Calculated properties

crystal & space group & case & functional & remark & result \\
\hline
missing O atom near the interface of an Al$_{2}$O$_{3}$ film on Al$_{0.25}$Ga$_{0.75}$N(0001) & - & 4.8 Å into the amorphous Al2O3 from interface 1, the Ga face, (0001), of Al0.25Ga0.75N against Al2O3, at a site bonded to 3 Al & HISS & one site in one model; a nearby site is lower; a lower state of another sort isn't counted; not converged with the cell's size; a lower structure may be missing; the same calculation in HSE06 missed its lab check & transition level above valence band of Al0.25Ga0.75N (+2/+1) 2.93 eV \\
gas-phase ion-pair formation e⁻ + MgCl(NEt2) → MgCl⁻ + NEt2⁺ (rearranged) + e⁻ & - & - & B2GP-PLYP-D3(BJ)//ωB97X-D3(BJ) & not checked against measurements & thermochemical threshold energy at 0 K 6.60 eV \\
bare Cu2O(111) & - & ordered monolayer of the thiol C11H25NS (R-SH → RS* + H*, R = 11-aminoundecyl, H* on a surface anion), 3.23 molecules per nm², 1 per cell & rev-vdW-DF2 & not checked against measurements; a non-stoichiometric surface may be more stable; includes a rearrangement of the surface & reaction energy per molecule (from the uncoated surface and the gas, negative if favourable) -2.59 eV; reaction energy per area (from the uncoated surface and the gas, negative if favourable) -8.4 eV/nm² \\
gaseous Ta(NEt)H3 & - & name: (ethylimido)trihydridotantalum & ωB97M-V without VV10//ωB97X-D3(BJ) & not checked against measurements & mean static electronic polarizability 12.0 Å³ \\
amorphous TiO$_{2}$ with 4.1 OH/nm² & - & reaction Ru(tmm)(CO)3 → Ru(tmm)(CO)2* + CO (Ru(tmm)(CO)3 = tricarbonyl(trimethylenemethane)ruthenium) at a full inhibitor layer of acetic acid (bound by AcOH + OH* → C2H3O2* + H2O; 4.1 per nm²), less one molecule per cell,, 1.46 nm² cell, gas at 10 Pa & transition-state theory on optB88-vdW//r2SCAN+rVV10 & not checked against measurements; from a constrained structure, not a true saddle; one patch of a glass that a learned potential made; with estimated vibrations & log10 of the rate constant of the reaction from the adsorbed state in s⁻¹ (250 °C) -3.5 \\
fluorine at a Σ7 (321)[-111] symmetrical tilt grain boundary in body-centered cubic molybdenum & - & interstitial, 1.08 solute atoms per nm² & LAK + Landauer transport & the same calculation in r2SCAN missed its lab check on pure metals' clean boundaries; may not be converged & specific resistance added to the clean boundary's 0.058 fΩ m²; specific resistance 0.860 fΩ m²; mean electron reflection probability 49.6 %; Landauer conductance per area 0.5772 ×10¹⁵ S/m² \\
substitutional Ag on the Li site at the 180° (11-20) domain wall of LiNbO$_{3}$ (R3c) & - & the Y wall, charge 0, defect at (0.25, 0.25, 0.25) of the non-polar parent's rhombohedral cell, one defect per 82 Å² of wall & HSE06 on r2SCAN+rVV10 geometries & not checked against measurements & binding energy to the wall (positive if they attract) 0.081 eV; size of its energy difference between the two domains 0.002 eV \\
CH3C(O)2CHC(CH3)O adsorbed on Ni(111) & - & - & rev-vdW-DF2 & this method missed its lab check; some starts fell apart, so it may be short-lived & formation energy (against CH4(g), H2O(g) and H2(g)) 5.23 eV \\
interstitial C near the SiO$_{2}$/4H-SiC interfaces on both polar faces & - & 2.2 Å into the amorphous SiO2 from interface 2, the C face, (000-1), of 4H-SiC against SiO2, bonded to 2 O + 1 Si at charge +2, bonded to 1 O + 2 Si at charge -2 & r²SCAN & one site in one model; shallow levels aren't counted; includes a wider rearrangement of the stack & stable charge with the Fermi level at the VBM of 4H-SiC 2 e; stable charge with the Fermi level at the CBM of 4H-SiC -1 e \\
HfZrO4 & P21 & interstitial B, an ordered alloy, in the growth that favours it most, with chemical potentials relative to the elements of -0.18 eV for B & r2SCAN with HSE06 band edges & a lower state may be missing; not checked against measurements & formation energy with Fermi level at valence band top (charge +3) -7.92 eV; formation energy with Fermi level at valence band top (charge +2) -3.63 eV; formation energy with Fermi level at valence band top (charge +1) 0.20 eV; formation energy with Fermi level at valence band top (charge 0) 4.47 eV; formation energy with Fermi level at valence band top (charge -1) 8.39 eV; formation energy with Fermi level in mid gap 0.64 eV \\
bare Al(111) & - & reaction Mo(CO)6 → Mo(CO)5* + CO* (dissociative adsorption), 1.10 nm² cell & transition-state theory on r2SCAN+rVV10 & this method missed its lab check on barriers & log10 of the rate constant of crossing the barrier in s⁻¹ (from the adsorbed state, 300 °C) 5.4; log10 of the rate constant of crossing the barrier in s⁻¹ (from the adsorbed state, 400 °C) 6.4 \\
association complex formed by RuOF$_{4}$ and AlH$_{3}$ in the gas phase before they exchange ligands to yield RuH(O)F$_{3}$ and AlH$_{2}$F & - & singlet & ωB97X-D3(BJ) & - & Ru-F distance (bond that the reaction breaks) 1.92 Å; Ru-F Mayer bond order (bond that the reaction breaks) 0.58; Al-H distance (bond that the reaction breaks) 1.61 Å; Al-H Mayer bond order (bond that the reaction breaks) 0.87; Ru-H distance (bond that the reaction forms) 2.88 Å; Ru-H Mayer bond order (bond that the reaction forms) 0.08 \\
transition state for gas-phase ligand exchange between SiH$_{2}$I$_{2}$ and Zn(C$_{2}$H$_{5}$)$_{2}$ to give SiH$_{2}$ICH$_{2}$CH$_{3}$ and Zn(C$_{2}$H$_{5}$)I & - & singlet path & ωB97X-D3(BJ) & - & Zn-I distance (forming bond) 2.82 Å; Zn-I Mayer bond order (forming bond) 0.30 \\
(10-10) surface of AlN with one NH$_{2}$ group bound to each outermost aluminum atom and one hydrogen atom to each outermost nitrogen atom & - & surface N atom (bonded to 2 H and Al, and to Al of the adsorbate; donating 2 H bonds to N; level with the adsorbate-free surface's top heavy atom) beside the adsorbed product of the step N-H* + AlEt3 → N-AlEt2* + C2H6, coverage 1.08 per nm² & PBEsol ΔSCF on r2SCAN+rVV10 geometries & its lab check passed, but had no case like this; the product may have lower forms & core-level N 1s binding energy (from the vacuum level of the adsorbate-free surface, calibrated to one measured line) 402.51 eV; core-level N 1s binding-energy shift (relative to the substrate's own line) 1.57 eV \\
Si-I & - & Os at an interstitial site, in its lowest form at each charge & HSE & - & transition level above valence band (+2/+1) 0.02 eV; pressure coefficient of the transition level's height above the valence band (+2/+1) -3 meV/GPa; pressure coefficient of the transition level's depth below the conduction band (+2/+1) -15 meV/GPa \\
gaseous SiF2 & - & name: silicon difluoride & binary-encounter-Bethe (BEB) theory on Hartree-Fock orbitals with an ωB97M-V threshold & not checked against measurements & total electron-impact ionization cross section at 12 eV 0.0964 Å²; total electron-impact ionization cross section at 15 eV 0.453 Å²; total electron-impact ionization cross section at 20 eV 1.04 Å²; total electron-impact ionization cross section at 30 eV 2.46 Å²; total electron-impact ionization cross section at 50 eV 3.83 Å²; total electron-impact ionization cross section at 70 eV 4.32 Å² \\
isolated neutral C–Te atom pair & - & lowest electronic state found, spin-unrestricted & scalar-relativistic r2SCAN & - & net number of unpaired spins (0.15 Å apart) 2; net number of unpaired spins (0.2 Å apart) 2; net number of unpaired spins (0.25 Å apart) 2; net number of unpaired spins (0.3 Å apart) 2; net number of unpaired spins (0.35 Å apart) 2; net number of unpaired spins (0.4 Å apart) 2 \\
B3-type Al$_{0.75}$Sc$_{0.25}$N:Hf with cation-site occupancies of 12.5% Hf and 4.17% compensating vacancies & - & stress-free, one quasi-random Al28Sc12Hf6N48 cell & GGA-PBEsol & not checked against measurements & energy relative to the wurtzite phase 151.2 meV per formula unit \\
free-standing (112) slab of tetragonal (P42/nmc) HfO$_{2}$ with 8 cation layers & - & indexed on a 3.6 × 3.6 × 5.2 Å cell, with 2 H2O taken up on each face per 36 Å² cell & LDA on r2SCAN+rVV10 geometries & the same calculation in r2SCAN+rVV10 missed its lab check; it may have no barrier to the lower form; only metastable & surface energy (mean of both faces, relative to the crystal and free H2O at 0 K) 0.14 J/m2; energy change from the bare film (per H2O taken up, negative if favorable) -2.014 eV \\
amorphous In-Ga-Zn oxide (In:Ga:Zn = 1:3:2) & - & O vacancy (charge +1; the missing O was bonded to 1 In, 1 Ga and 2 Zn; nearest metals Ga at 1.6 Å, Zn at 1.8 Å, In at 2.6 Å, Zn at 2.8 Å and Ga at 3.4 Å) & HSE & not checked against measurements; a learned potential made the glass & energy relative to the mean of the two neighbouring charge states (positive if this form is never stable) 0.95 eV \\
clean TiN(100) & - & TiCl4 adsorbed on a full inhibitor layer of acetylacetone (enol) (bound by Hacac → C5H7O2* + ½ H2; 3.4 per nm²), less one molecule per cell,, 1.78 nm² cell & transition-state theory on rev-vdW-DF2//r2SCAN+rVV10 & not checked against measurements; it binds more strongly between the inhibitors; the adsorbed precursor is ionized, so this holds only at about one per cell; with estimated vibrations & Arrhenius activation energy of molecular desorption (250 °C) 0.66 eV; log10 of the rate constant of molecular desorption in s⁻¹ (150 °C) 8.4; log10 of the rate constant of molecular desorption in s⁻¹ (250 °C) 9.9; log10 of the rate constant of molecular desorption in s⁻¹ (350 °C) 10.9 \\
rutile polymorph of TiO$_{2}$ & - & (110) film strained 50% of the way to the lattice of MoO2, space group Imma, the ideal rutile cell's axes a ≤ b, single domain at 0 K and fixed strain & r2SCAN+rVV10 with PBEsol's Born charges and ε∞ & this method missed its lab check; undoped rutile TiO2 comes out much too soft & mean static permittivity 116; static permittivity normal to the film 101; static permittivity along a 95.9; static permittivity along b 95.9; static permittivity along c 157 \\
interstitial Na in a-SiN:H with 20 at.% H & - & charge +1, mean over cells & r²SCAN & the glass is a bond-switching model; the guest binds to a flaw of the glass in some cells & Bader charge of Na (at the start of migration) 0.89 e; net spin moment (at the start of migration) 0 μB; distance from Na to its nearest atom (at the start of migration) 2.38 Å; strain energy of the glass (at the start of migration) 0.44 eV \\
glassy InGaZnO$_{4}$ & - & O vacancy (charge +1; the missing O was bonded to 1 In, 1 Ga and 2 Zn; nearest metals Zn at 1.6 Å, Ga at 1.9 Å, Zn at 2.3 Å, In at 3.0 Å and Ga at 3.2 Å) & HSE06 on r2SCAN geometries & not checked against measurements; a learned potential made the glass; the structure isn't a minimum in HSE06; this form is never the stable one in HSE06 & standard deviation of the whole ESR pattern from In, Ga and H hyperfine splittings 48.6 mT; standard deviation of the whole ESR pattern from In, Ga and H hyperfine splittings (without the nucleus that adds most) 8.5 mT; participation ratio of the spin (as a share of a cell of about 170 atoms) 0.042 \\
the gas-phase reaction SiHCl3 + HF → SiFCl3 + H2 & - & - & r2SCAN-D4//PBE0-D3(BJ) & not checked against measurements; the barrier from the reactants' complex may be much higher & activation enthalpy at 298 K (one step, from separated reactants) 120.1 kJ/mol \\
glassy Ga$_{2}$O$_{3}$ & - & O atom (bonded to 3 Ga; 2.46 Å from the defect) at an O vacancy (charge +2; the missing O was bonded to 3 Ga; nearest metals Ga at 2.1 Å, Ga at 2.1 Å, Ga at 2.3 Å, Ga at 2.7 Å and Ga at 3.1 Å) & LAK on r2SCAN geometries & such values missed their lab check; a learned potential made the glass & quadrupole coupling C_Q of ¹⁷O 5.65 MHz \\
gas-phase reaction C6H5NH2 + Si(NH2)4 → NH3 + Si(NH2)3(NHC6H5) & - & second reactant: a molecular model of an amino group; surface modeled: silicon nitride & r2SCAN-D4//ωB97X-D3(BJ) & not checked against measurements & reaction enthalpy at 298 K -3.6 kJ/mol \\
α-Al2O3 & R-3c & C on O's site next to interstitial H, charge 0, spin 1/2, about C1 symmetry, nucleus: O with 4 Al at 1.84 to 2.04 Å, 2.59 Å from the atom with the most spin & PBEsol on HSE06 geometries & - & isotropic ¹⁷O hyperfine coupling a -20.5 MHz; axial ¹⁷O hyperfine coupling b (A∥ = a + 2b) -7.64 MHz; quadrupole coupling eQVzz/h of ¹⁷O 2.03 MHz; net spin on the atom (in its Voronoi cell) 0.047 electrons \\
gaseous GeClBr & - & name: bromochlorogermylene & r2SCAN-D4//ωB97X-D3(BJ) & not checked against measurements & adiabatic ionization energy 9.73 eV; vertical electron affinity 1.35 eV; adiabatic electron affinity 1.61 eV; anion vertical detachment energy 1.78 eV \\
α-cristobalite SiO2(101) with 4.9 OCH3 per nm² & - & recoil ejection of O(CH3) from the surface, kick along the outward normal to the group O(CH3) as a whole, which has 1 O-Si bond to the surface and whose O lies 1.83 Å below the highest atom, 1.63 nm² cell at 0 K & HSE06 on r2SCAN geometries & not checked against measurements & frozen-atom removal energy (to take neutral O(CH3) far away with every atom frozen) 5.34 eV \\
the aqueous equilibrium [Hf(OH)4(H2O)2] + C2H6O2 ⇌ [Hf(C2H5O2)(OH)3(H2O)] + 2 H2O & - & ligand, in any protonation state: ethylene glycol & ωB97M-V/SMD//B3LYP-D4 with no outer waters & not checked against measurements, and ωB97M-V/SMD's mean absolute error on binding constants is 8.1 log units & log10 of the equilibrium constant at 25 °C 1.2; standard Gibbs energy of reaction at 25 °C -7.0 kJ/mol \\
Ir(CO) adsorbed on Si-terminated IrSi(011) (axes b < a < c) & - & - & rev-vdW-DF2 & this method missed its lab check & formation energy (against Ir(s), CH4(g), H2O(g) and H2(g)) 1.47 eV \\